Simulation summary

1. Ra$_2$YbNbO$_6$ [Fm$\bar{3}$m]: r²SCAN absolute local spin moment on Yb including SOC 0.86 Bohr magnetons, spin contribution to the total magnetic moment with SOC 0.91 μB per formula unit
2. EuAu$_2$In$_4$ [Pnma]: r²SCAN absolute local spin moment on Eu including SOC 6.82 Bohr magnetons